Relaxed structures from a DFT study of interstitial H near the interface of h-BN on monolayer WSe2

They can include metastable forms and reference structures, such as a clean host or a free molecule. Learned potentials proposed many of the starting structures, and made any amorphous part.

A periodic cell (B84HN84Se32W16, charge -1), relaxed in r2SCAN+rVV10:
217
Lattice="13.1978 0 0 0 11.4296 0 0 0 16.7688" pbc="T T T"
H 4.402 5.563 0.457
Se 3.232 4.887 1.418
Se 1.469 2.011 1.619
Se 4.76 1.958 1.584
Se 8.074 1.978 1.587
Se 11.376 1.969 1.611
Se 6.432 4.83 1.569
Se 9.736 4.821 1.591
Se 13.057 4.802 1.619
Se 1.46 7.678 1.586
Se 4.776 7.69 1.567
Se 8.08 7.684 1.58
Se 11.377 7.677 1.597
Se 3.121 10.548 1.59
Se 6.424 10.542 1.583
Se 9.724 10.543 1.589
Se 13.027 10.546 1.593
W 6.425 1.019 3.246
W 4.746 3.902 3.207
W 3.135 6.691 3.209
W 6.422 6.734 3.232
W 8.071 9.588 3.248
W 3.104 1.02 3.262
W 9.715 1.016 3.259
W 13.023 1.008 3.274
W 1.462 3.866 3.349
W 8.081 3.877 3.259
W 11.37 3.875 3.275
W 9.72 6.727 3.255
W 13.019 6.711 3.264
W 1.479 9.584 3.252
W 4.775 9.593 3.253
W 11.373 9.59 3.254
Se 4.769 1.981 4.9
Se 8.062 1.974 4.919
Se 11.363 1.96 4.929
Se 3.141 4.832 4.926
Se 6.402 4.825 4.895
Se 9.714 4.829 4.929
Se 1.485 7.67 4.905
Se 4.76 7.672 4.894
Se 8.062 7.681 4.911
Se 11.369 7.685 4.917
Se 3.125 10.537 4.918
Se 6.421 10.544 4.912
Se 9.717 10.537 4.917
Se 13.024 10.521 4.923
Se 1.466 1.945 4.959
Se 12.999 4.831 4.962
B 6.324 3.225 8.348
N 7.739 3.498 8.349
B 7.739 7.308 8.35
B 5.382 8.123 8.347
N 6.795 8.396 8.349
N 4.439 9.213 8.345
N 3.968 0.232 8.357
N 10.567 0.232 8.365
B 0.198 0.776 8.389
B 6.796 0.776 8.372
N 1.612 1.047 8.387
N 8.21 1.047 8.372
B 4.439 1.593 8.352
B 11.039 1.593 8.365
N 5.854 1.865 8.36
N 12.453 1.865 8.38
B 2.082 2.408 8.364
B 8.681 2.408 8.357
N 3.496 2.681 8.358
N 10.095 2.681 8.366
B 12.924 3.225 8.368
N 1.14 3.498 8.364
B 3.967 4.042 8.366
B 10.566 4.042 8.379
N 5.381 4.313 8.357
N 11.98 4.313 8.378
B 1.612 4.859 8.371
B 8.211 4.859 8.362
N 3.025 5.131 8.396
N 9.624 5.131 8.398
B 5.853 5.674 8.352
B 12.453 5.674 8.37
N 0.669 5.947 8.366
N 7.268 5.947 8.351
B 3.497 6.49 8.373
B 10.096 6.49 8.379
N 4.911 6.762 8.365
N 11.51 6.762 8.379
B 1.14 7.308 8.359
N 2.555 7.579 8.365
N 9.154 7.579 8.364
B 11.981 8.123 8.36
N 0.197 8.396 8.362
B 3.025 8.94 8.351
B 9.624 8.94 8.354
N 11.038 9.213 8.356
B 0.668 9.757 8.373
B 7.266 9.757 8.363
N 2.082 10.028 8.364
N 8.681 10.028 8.361
B 4.911 10.573 8.358
B 11.51 10.573 8.371
N 6.324 10.845 8.387
N 12.923 10.846 8.402
B 2.554 11.389 8.365
B 9.153 11.389 8.362
B 3.971 0.244 11.622
B 10.57 0.244 11.637
N 0.201 0.789 11.637
N 6.8 0.789 11.621
B 1.615 1.061 11.631
B 8.213 1.061 11.627
N 4.443 1.605 11.619
N 11.042 1.605 11.638
B 5.857 1.877 11.618
B 12.456 1.877 11.638
N 2.086 2.421 11.626
N 8.685 2.421 11.627
B 3.5 2.694 11.619
B 10.099 2.693 11.634
N 6.328 3.238 11.614
N 12.927 3.238 11.635
B 1.143 3.51 11.628
B 7.742 3.51 11.62
N 3.971 4.054 11.611
N 10.57 4.054 11.634
B 5.385 4.326 11.61
B 11.984 4.326 11.634
N 1.614 4.87 11.622
N 8.213 4.87 11.62
B 3.029 5.143 11.613
B 9.627 5.143 11.629
N 5.857 5.687 11.606
N 12.456 5.687 11.633
B 0.672 5.959 11.627
B 7.271 5.959 11.614
N 3.5 6.503 11.609
N 10.099 6.503 11.63
B 4.914 6.775 11.608
B 11.513 6.775 11.633
N 1.143 7.32 11.625
N 7.742 7.32 11.617
B 2.558 7.592 11.617
B 9.156 7.592 11.626
N 5.386 8.136 11.609
N 11.984 8.136 11.634
B 0.201 8.408 11.632
B 6.799 8.408 11.615
N 3.029 8.953 11.619
N 9.628 8.952 11.63
B 4.443 9.225 11.615
B 11.042 9.225 11.635
N 0.672 9.769 11.633
N 7.271 9.769 11.621
B 2.086 10.041 11.627
B 8.685 10.041 11.628
N 4.914 10.585 11.618
N 11.513 10.585 11.638
B 6.328 10.857 11.62
B 12.927 10.857 11.637
N 2.557 11.402 11.628
N 9.156 11.402 11.632
B 3.98 4.062 14.837
N 5.394 4.332 14.83
N 3.037 5.15 14.811
B 5.864 5.694 14.84
B 3.51 6.51 14.828
N 4.924 6.784 14.803
N 3.98 0.252 14.894
N 10.579 0.252 14.915
B 0.21 0.795 14.895
B 6.808 0.795 14.877
N 1.624 1.067 14.891
N 8.223 1.067 14.887
B 4.452 1.613 14.887
B 11.051 1.612 14.918
N 5.866 1.884 14.875
N 12.465 1.884 14.907
B 2.095 2.428 14.893
B 8.693 2.428 14.902
N 3.508 2.701 14.876
N 10.107 2.7 14.912
B 6.336 3.245 14.871
B 12.936 3.245 14.911
N 1.152 3.517 14.895
N 7.751 3.517 14.89
B 10.578 4.061 14.9
N 11.992 4.332 14.905
B 1.624 4.877 14.872
B 8.222 4.878 14.881
N 9.636 5.15 14.869
B 12.465 5.693 14.904
N 0.681 5.966 14.893
N 7.279 5.966 14.871
B 10.108 6.51 14.887
N 11.522 6.781 14.895
B 1.153 7.326 14.894
B 7.751 7.327 14.884
N 2.568 7.598 14.866
N 9.166 7.599 14.891
B 5.394 8.142 14.857
B 11.993 8.142 14.912
N 0.209 8.415 14.905
N 6.808 8.415 14.877
B 3.038 8.959 14.886
B 9.636 8.959 14.91
N 4.452 9.232 14.88
N 11.05 9.232 14.918
B 0.68 9.776 14.896
B 7.279 9.776 14.883
N 2.094 10.047 14.895
N 8.693 10.047 14.901
B 4.923 10.593 14.882
B 11.522 10.593 14.909
N 6.337 10.865 14.86
N 12.935 10.865 14.88
B 2.566 11.408 14.898
B 9.165 11.408 14.906

A periodic cell (B84HN84Se32W16, charge -1), relaxed in r2SCAN+rVV10:
217
Lattice="13.1978 0 0 0 11.4296 0 0 0 16.7688" pbc="T T T"
H 1.534 5.207 0.45
Se 1.529 6.574 1.426
Se 1.531 0.97 1.596
Se 4.824 0.981 1.59
Se 8.128 0.983 1.594
Se 11.434 0.979 1.589
Se 3.177 3.835 1.57
Se 6.475 3.837 1.584
Se 9.78 3.841 1.584
Se 13.079 3.83 1.57
Se 4.832 6.711 1.581
Se 8.129 6.706 1.583
Se 11.426 6.71 1.58
Se 3.145 9.536 1.612
Se 13.113 9.539 1.611
Se 6.467 9.565 1.592
Se 9.79 9.561 1.589
W 1.53 2.891 3.239
W 6.479 5.744 3.243
W 9.78 5.748 3.243
W 3.144 5.756 3.209
W 13.114 5.753 3.21
W 8.131 8.613 3.248
W 3.185 0.032 3.267
W 6.476 0.037 3.256
W 9.783 0.033 3.256
W 13.075 0.033 3.266
W 4.832 2.888 3.259
W 8.128 2.894 3.252
W 11.425 2.886 3.257
W 1.529 8.616 3.339
W 4.816 8.615 3.258
W 11.442 8.615 3.257
Se 1.53 0.996 4.92
Se 4.833 0.993 4.927
Se 8.129 0.987 4.916
Se 11.426 0.992 4.925
Se 6.479 3.849 4.916
Se 3.171 3.865 4.9
Se 9.777 3.853 4.914
Se 13.083 3.86 4.899
Se 1.53 6.683 4.923
Se 4.819 6.694 4.9
Se 8.129 6.704 4.905
Se 11.439 6.695 4.9
Se 6.478 9.558 4.915
Se 9.78 9.554 4.916
Se 3.195 9.572 4.951
Se 13.061 9.577 4.952
N 3.016 5.425 8.349
N 9.615 5.425 8.347
B 2.544 0.254 8.375
B 9.143 0.254 8.375
N 3.958 0.525 8.372
N 10.557 0.525 8.373
B 0.189 1.07 8.364
B 6.787 1.07 8.365
N 1.602 1.343 8.393
N 8.201 1.343 8.393
B 4.43 1.886 8.362
B 11.029 1.886 8.363
N 5.844 2.159 8.357
N 12.443 2.159 8.355
B 2.074 2.703 8.37
B 8.673 2.702 8.373
N 3.488 2.974 8.368
N 10.087 2.974 8.371
B 6.316 3.519 8.352
B 12.915 3.52 8.351
N 1.131 3.791 8.358
N 7.73 3.791 8.359
B 3.958 4.335 8.352
B 10.558 4.335 8.352
N 5.372 4.608 8.355
N 11.971 4.608 8.356
B 1.602 5.152 8.352
B 8.201 5.152 8.351
B 5.843 5.969 8.367
B 12.443 5.969 8.368
N 0.658 6.24 8.37
N 7.257 6.24 8.365
B 3.488 6.785 8.36
B 10.087 6.785 8.358
N 4.901 7.058 8.387
N 11.5 7.058 8.387
B 1.131 7.6 8.364
B 7.729 7.601 8.361
N 2.545 7.874 8.356
N 9.144 7.874 8.355
B 5.373 8.417 8.375
B 11.972 8.417 8.374
N 0.188 8.689 8.376
N 6.787 8.689 8.374
B 3.016 9.234 8.358
B 9.615 9.234 8.356
N 4.431 9.506 8.368
N 11.03 9.506 8.364
B 0.659 10.05 8.361
B 7.258 10.05 8.359
N 2.073 10.323 8.366
N 8.672 10.323 8.363
B 4.901 10.867 8.359
B 11.5 10.867 8.359
N 6.316 11.139 8.355
N 12.914 11.139 8.357
N 2.543 0.258 11.624
N 9.141 0.257 11.633
B 3.956 0.53 11.626
B 10.556 0.53 11.63
N 0.186 1.074 11.623
N 6.785 1.074 11.631
B 1.6 1.346 11.621
B 8.199 1.346 11.632
N 4.428 1.89 11.624
N 11.027 1.89 11.626
B 5.842 2.162 11.627
B 12.441 2.163 11.622
N 2.071 2.707 11.616
N 8.67 2.707 11.629
B 3.485 2.979 11.619
B 10.084 2.979 11.626
N 6.313 3.523 11.625
N 12.912 3.523 11.616
B 1.129 3.796 11.615
B 7.727 3.795 11.627
N 3.957 4.34 11.616
N 10.555 4.34 11.623
B 5.37 4.612 11.621
B 11.97 4.612 11.618
N 1.6 5.156 11.61
N 8.199 5.156 11.627
B 3.014 5.428 11.614
B 9.613 5.428 11.625
N 5.842 5.972 11.623
N 12.441 5.972 11.616
B 0.657 6.244 11.615
B 7.256 6.244 11.627
N 3.485 6.789 11.617
N 10.084 6.789 11.625
B 4.899 7.061 11.622
B 11.498 7.061 11.622
N 1.129 7.605 11.617
N 7.727 7.605 11.629
B 2.542 7.877 11.619
B 9.141 7.877 11.629
N 5.371 8.422 11.627
N 11.97 8.422 11.624
B 0.186 8.694 11.622
B 6.785 8.694 11.63
N 3.014 9.238 11.623
N 9.613 9.238 11.631
B 4.428 9.51 11.627
B 11.027 9.51 11.629
N 0.657 10.055 11.624
N 7.256 10.054 11.633
B 2.071 10.327 11.624
B 8.67 10.326 11.633
N 4.899 10.871 11.629
N 11.498 10.871 11.629
B 6.313 11.143 11.632
B 12.912 11.143 11.626
N 1.13 3.789 14.836
N 0.658 6.242 14.836
N 4.902 7.058 14.85
B 2.544 0.254 14.883
B 9.143 0.255 14.895
N 3.958 0.526 14.89
N 10.557 0.526 14.894
B 0.189 1.071 14.885
B 6.787 1.071 14.904
N 1.602 1.342 14.854
N 8.201 1.343 14.877
B 4.429 1.887 14.89
B 11.029 1.886 14.892
N 5.844 2.159 14.903
N 12.443 2.159 14.885
B 2.073 2.703 14.852
B 8.673 2.703 14.889
N 3.488 2.975 14.863
N 10.087 2.975 14.885
B 6.316 3.52 14.9
B 12.916 3.52 14.869
N 7.731 3.792 14.899
B 3.958 4.336 14.87
B 10.559 4.336 14.895
N 5.373 4.609 14.882
N 11.972 4.609 14.875
B 1.601 5.151 14.871
B 8.201 5.153 14.905
N 3.018 5.425 14.852
N 9.616 5.425 14.906
B 5.844 5.969 14.876
B 12.444 5.97 14.855
N 7.258 6.24 14.89
B 3.488 6.785 14.86
B 10.088 6.786 14.893
N 11.5 7.058 14.852
B 1.13 7.601 14.861
B 7.73 7.601 14.9
N 2.545 7.874 14.87
N 9.144 7.874 14.906
B 5.373 8.418 14.883
B 11.973 8.418 14.873
N 0.188 8.69 14.866
N 6.788 8.689 14.893
B 3.016 9.234 14.894
B 9.615 9.235 14.909
N 4.431 9.507 14.897
N 11.03 9.507 14.897
B 0.659 10.05 14.894
B 7.258 10.051 14.912
N 2.073 10.323 14.893
N 8.672 10.323 14.908
B 4.901 10.867 14.909
B 11.5 10.867 14.905
N 6.316 11.14 14.916
N 12.914 11.14 14.904

A periodic cell (B84HN84Se32W16, charge +1), relaxed in r2SCAN+rVV10:
217
Lattice="13.1978 0 0 0 11.4296 0 0 0 16.7688" pbc="T T T"
Se 0.936 2.826 1.608
Se 4.24 2.824 1.608
Se 7.537 2.827 1.604
Se 10.837 2.825 1.604
Se 5.889 5.685 1.609
Se 9.186 5.682 1.604
Se 12.482 5.685 1.608
Se 0.939 8.543 1.609
Se 4.239 8.546 1.609
Se 7.538 8.539 1.605
Se 10.837 8.541 1.605
Se 2.587 11.402 1.608
Se 5.888 11.398 1.604
Se 9.186 11.398 1.602
Se 12.484 11.398 1.605
Se 2.587 5.684 1.655
W 2.588 1.877 3.274
W 5.889 1.873 3.27
W 9.188 1.873 3.268
W 12.486 1.873 3.27
W 0.922 4.723 3.28
W 4.253 4.723 3.281
W 7.538 4.731 3.27
W 10.836 4.731 3.27
W 2.589 7.607 3.282
W 5.888 7.589 3.273
W 9.188 7.587 3.269
W 12.488 7.589 3.273
W 0.937 10.447 3.272
W 4.239 10.448 3.271
W 7.539 10.446 3.268
W 10.835 10.446 3.268
Se 0.934 2.822 4.943
Se 4.242 2.82 4.943
Se 7.538 2.826 4.935
Se 10.836 2.825 4.935
Se 2.586 5.684 4.935
Se 5.894 5.685 4.942
Se 9.186 5.682 4.935
Se 12.478 5.685 4.942
Se 0.935 8.546 4.943
Se 4.242 8.548 4.943
Se 7.541 8.541 4.935
Se 10.834 8.543 4.935
Se 2.587 11.4 4.936
Se 5.89 11.398 4.935
Se 9.186 11.399 4.934
Se 12.482 11.398 4.935
N 6.001 0.004 8.403
N 12.6 0.004 8.404
B 2.231 0.548 8.373
B 8.829 0.548 8.367
N 3.645 0.821 8.373
N 10.244 0.821 8.366
B 6.473 1.364 8.38
B 13.071 1.364 8.383
N 1.288 1.636 8.376
N 7.887 1.636 8.369
B 4.116 2.182 8.373
B 10.714 2.182 8.367
N 5.53 2.453 8.369
N 12.129 2.453 8.367
B 1.759 2.998 8.377
B 8.358 2.998 8.368
N 3.172 3.27 8.383
N 9.771 3.27 8.373
B 6.001 3.814 8.369
B 12.6 3.814 8.37
N 0.816 4.087 8.376
N 7.415 4.087 8.368
B 3.644 4.631 8.394
B 10.242 4.63 8.385
N 5.058 4.902 8.381
N 11.657 4.902 8.376
B 1.288 5.447 8.39
B 7.887 5.447 8.382
N 2.702 5.719 8.418
N 9.301 5.719 8.404
B 5.53 6.263 8.377
B 12.128 6.263 8.375
N 0.345 6.536 8.378
N 6.944 6.536 8.373
B 3.173 7.079 8.391
B 9.772 7.079 8.381
N 4.587 7.351 8.381
N 11.186 7.351 8.374
B 0.816 7.897 8.376
B 7.415 7.896 8.369
N 2.231 8.168 8.375
N 8.83 8.168 8.365
B 5.058 8.713 8.374
B 11.657 8.713 8.371
N 6.471 8.985 8.376
N 13.071 8.985 8.379
B 2.702 9.529 8.371
B 9.3 9.529 8.363
N 4.116 9.802 8.372
N 10.714 9.802 8.366
B 0.344 10.346 8.387
B 6.943 10.346 8.383
N 1.758 10.617 8.376
N 8.357 10.617 8.369
B 4.588 11.162 8.383
B 11.186 11.162 8.379
B 5.999 0.008 11.63
B 12.597 0.008 11.632
N 2.228 0.552 11.637
N 8.827 0.553 11.633
B 3.642 0.824 11.633
B 10.24 0.825 11.63
N 6.47 1.369 11.634
N 13.069 1.369 11.637
B 1.284 1.64 11.636
B 7.885 1.641 11.63
N 4.113 2.185 11.643
N 10.712 2.185 11.634
B 5.528 2.457 11.636
B 12.126 2.457 11.634
N 8.356 3.002 11.634
B 3.171 3.272 11.649
B 9.77 3.274 11.631
N 5.999 3.818 11.644
N 12.598 3.818 11.645
B 0.813 4.088 11.649
B 7.414 4.09 11.634
N 10.241 4.635 11.636
B 5.058 4.906 11.649
B 11.654 4.906 11.637
N 7.884 5.451 11.637
B 9.299 5.723 11.632
N 12.127 6.267 11.645
B 6.943 6.54 11.637
N 9.77 7.084 11.635
B 4.587 7.357 11.65
B 11.183 7.357 11.635
N 7.413 7.9 11.637
B 2.227 8.174 11.65
B 8.828 8.173 11.632
N 5.056 8.716 11.644
N 11.655 8.717 11.638
B 6.471 8.989 11.634
B 13.068 8.989 11.638
N 2.699 9.532 11.644
N 9.298 9.533 11.634
B 4.114 9.805 11.636
B 10.712 9.806 11.632
N 0.342 10.349 11.638
N 6.941 10.349 11.633
B 1.756 10.621 11.634
B 8.356 10.622 11.63
N 4.584 11.165 11.635
N 11.183 11.166 11.635
N 1.756 3.001 11.652
N 3.642 4.634 11.672
N 1.286 5.451 11.672
B 2.699 5.723 11.657
N 5.528 6.267 11.653
B 0.341 6.54 11.65
N 3.171 7.083 11.672
N 0.814 7.9 11.653
N 6.004 0.005 14.866
N 12.602 0.005 14.873
B 8.832 0.547 14.908
B 2.234 0.552 14.89
N 3.648 0.821 14.887
N 10.245 0.82 14.911
B 6.48 1.361 14.886
B 13.07 1.364 14.887
N 1.29 1.641 14.896
N 7.889 1.635 14.903
B 4.127 2.171 14.886
B 10.712 2.179 14.903
N 5.534 2.452 14.892
N 12.128 2.452 14.898
B 1.756 2.992 14.902
B 8.361 2.994 14.9
N 3.176 3.268 14.895
N 9.771 3.269 14.898
B 6.014 3.804 14.892
B 12.584 3.809 14.89
N 0.812 4.088 14.9
N 7.417 4.085 14.897
B 3.685 4.586 14.933
B 10.236 4.629 14.882
N 5.061 4.9 14.899
N 11.653 4.902 14.886
B 1.227 5.438 14.934
B 7.888 5.446 14.889
N 9.298 5.719 14.869
B 5.539 6.265 14.906
B 12.111 6.263 14.887
N 0.34 6.537 14.9
N 6.942 6.536 14.904
B 3.194 7.139 14.938
B 9.767 7.079 14.89
N 4.589 7.356 14.9
N 11.183 7.352 14.894
B 0.811 7.905 14.905
B 7.417 7.899 14.903
N 2.233 8.175 14.904
N 8.828 8.168 14.91
B 5.067 8.727 14.887
B 11.654 8.713 14.902
N 6.474 8.987 14.891
N 13.073 8.985 14.899
B 2.706 9.546 14.888
B 9.301 9.529 14.912
N 4.118 9.805 14.888
N 10.716 9.801 14.911
B 0.345 10.35 14.884
B 6.949 10.348 14.886
N 1.76 10.622 14.887
N 8.36 10.617 14.907
B 4.594 11.166 14.878
B 11.187 11.162 14.898
N 2.702 5.721 15.175
H 2.693 5.716 16.241

A periodic cell (B84HN84Se32W16, net moment 1 μB), relaxed in r2SCAN+rVV10:
217
Lattice="13.1978 0 0 0 11.4296 0 0 0 16.7688" pbc="T T T"
Se 5.122 6.282 1.548
Se 1.793 0.519 1.56
Se 11.683 0.546 1.597
Se 5.082 0.552 1.601
Se 8.389 0.556 1.593
Se 0.12 3.403 1.603
Se 6.724 3.41 1.602
Se 10.028 3.409 1.596
Se 1.784 6.264 1.604
Se 8.388 6.265 1.602
Se 11.687 6.263 1.585
Se 0.132 9.124 1.603
Se 3.435 9.119 1.603
Se 6.732 9.13 1.601
Se 10.033 9.122 1.597
Se 3.397 3.427 1.674
W 1.725 2.363 3.269
W 5.092 2.447 3.269
W 8.379 2.458 3.261
W 11.673 2.451 3.262
W 0.118 5.311 3.263
W 6.721 5.323 3.262
W 10.049 5.317 3.26
W 3.505 5.41 3.267
W 5.091 8.142 3.261
W 1.782 8.167 3.262
W 8.385 8.175 3.259
W 11.677 8.154 3.26
W 0.16 11.04 3.262
W 3.426 11.031 3.264
W 6.742 11.041 3.261
W 10.032 11.026 3.26
Se 11.683 0.545 4.925
Se 5.083 0.551 4.931
Se 8.39 0.556 4.928
Se 0.119 3.404 4.926
Se 3.4 3.43 4.886
Se 6.727 3.411 4.927
Se 10.028 3.41 4.927
Se 1.783 6.263 4.924
Se 8.389 6.266 4.92
Se 11.686 6.264 4.937
Se 0.131 9.124 4.92
Se 3.436 9.117 4.921
Se 6.732 9.13 4.92
Se 10.032 9.122 4.923
Se 1.791 0.517 4.971
Se 5.122 6.283 4.977
B 2.467 0.374 8.382
B 9.066 0.374 8.368
N 3.881 0.646 8.386
N 10.48 0.646 8.374
B 0.111 1.19 8.373
B 6.71 1.19 8.369
N 1.525 1.463 8.395
N 8.124 1.463 8.383
B 4.352 2.006 8.387
B 10.951 2.006 8.379
N 5.767 2.278 8.375
N 12.366 2.278 8.371
B 1.997 2.823 8.397
B 8.596 2.823 8.388
N 3.41 3.094 8.416
N 10.009 3.094 8.404
B 6.239 3.639 8.374
B 12.838 3.639 8.37
N 1.054 3.912 8.388
N 7.653 3.912 8.384
B 3.882 4.455 8.386
B 10.481 4.455 8.376
N 5.296 4.727 8.381
N 11.895 4.727 8.37
B 1.525 5.272 8.376
B 8.124 5.272 8.37
N 2.94 5.544 8.379
N 9.539 5.544 8.366
B 5.767 6.089 8.38
B 12.366 6.089 8.372
N 0.582 6.36 8.38
N 7.18 6.361 8.379
B 3.41 6.905 8.377
B 10.009 6.905 8.363
N 4.824 7.178 8.396
N 11.423 7.178 8.381
B 1.053 7.721 8.383
B 7.652 7.721 8.377
N 2.467 7.993 8.375
N 9.066 7.993 8.362
B 5.296 8.538 8.393
B 11.895 8.538 8.385
N 0.111 8.809 8.406
N 6.71 8.809 8.404
B 2.939 9.354 8.375
B 9.539 9.354 8.361
N 4.354 9.627 8.387
N 10.953 9.627 8.376
B 0.582 10.169 8.381
B 7.181 10.169 8.375
N 1.997 10.442 8.38
N 8.595 10.442 8.364
B 4.825 10.987 8.375
B 11.424 10.987 8.367
N 6.239 11.259 8.37
N 12.838 11.259 8.371
N 9.066 0.38 11.633
B 10.48 0.652 11.63
N 0.11 1.196 11.647
N 6.709 1.197 11.646
B 8.124 1.469 11.635
N 10.951 2.013 11.636
B 12.364 2.285 11.639
N 8.594 2.829 11.638
B 10.009 3.102 11.632
N 12.836 3.646 11.647
B 7.653 3.918 11.638
N 10.48 4.462 11.635
B 11.893 4.735 11.635
N 8.123 5.279 11.636
B 9.537 5.551 11.63
N 5.766 6.095 11.645
N 12.365 6.095 11.638
B 0.58 6.368 11.639
B 7.181 6.367 11.633
N 3.409 6.911 11.646
N 10.008 6.911 11.632
B 4.824 7.184 11.637
B 11.422 7.184 11.63
N 1.052 7.728 11.639
N 7.651 7.728 11.632
B 2.466 8 11.636
B 9.066 8 11.628
N 5.294 8.544 11.636
N 11.893 8.544 11.633
B 0.109 8.816 11.632
B 6.709 8.816 11.63
N 2.938 9.36 11.64
N 9.537 9.361 11.63
B 4.352 9.632 11.636
B 10.95 9.633 11.629
N 0.581 10.177 11.638
N 7.18 10.177 11.634
B 1.994 10.448 11.639
B 8.594 10.449 11.629
N 4.823 10.993 11.647
N 11.422 10.993 11.633
B 6.238 11.265 11.638
B 12.835 11.265 11.635
N 2.467 0.38 11.656
B 3.88 0.65 11.653
B 1.523 1.467 11.653
N 4.352 2.013 11.674
B 5.768 2.285 11.652
N 1.996 2.829 11.674
B 3.409 3.101 11.66
N 6.237 3.646 11.655
B 1.051 3.919 11.652
N 3.881 4.462 11.674
B 5.296 4.735 11.651
N 1.524 5.278 11.655
B 2.937 5.552 11.652
B 2.467 0.375 14.921
B 9.071 0.377 14.898
N 3.887 0.651 14.92
N 10.482 0.651 14.893
B 0.099 1.192 14.898
B 6.724 1.187 14.904
N 1.524 1.471 14.908
N 8.128 1.468 14.885
B 10.948 2.01 14.887
N 5.772 2.282 14.931
N 12.365 2.284 14.897
B 8.599 2.828 14.884
N 10.009 3.1 14.866
B 6.25 3.647 14.925
B 12.824 3.645 14.903
N 1.053 3.919 14.916
N 7.653 3.918 14.897
B 10.479 4.461 14.892
N 5.3 4.738 14.915
N 11.894 4.734 14.899
B 1.522 5.286 14.922
B 8.128 5.281 14.9
N 9.54 5.55 14.903
N 2.944 5.555 14.917
B 5.777 6.109 14.886
B 12.365 6.096 14.902
N 0.586 6.366 14.901
N 7.185 6.368 14.885
B 3.417 6.927 14.89
B 10.013 6.911 14.905
N 4.829 7.187 14.868
N 11.427 7.183 14.891
B 1.056 7.731 14.89
B 7.659 7.73 14.886
N 2.471 8.004 14.891
N 9.071 7.999 14.905
B 5.305 8.548 14.868
B 11.898 8.544 14.885
N 0.116 8.816 14.868
N 6.715 8.816 14.861
B 2.945 9.364 14.896
B 9.543 9.359 14.906
N 4.359 9.634 14.878
N 10.957 9.632 14.894
B 0.583 10.175 14.891
B 7.19 10.172 14.891
N 8.6 10.447 14.903
N 2.001 10.453 14.902
B 4.837 10.984 14.897
B 11.423 10.991 14.899
N 6.245 11.263 14.9
N 12.84 11.264 14.896
B 4.393 1.97 14.981
B 1.942 2.82 14.966
B 3.904 4.518 14.966
N 3.412 3.103 15.224
H 3.408 3.135 16.303
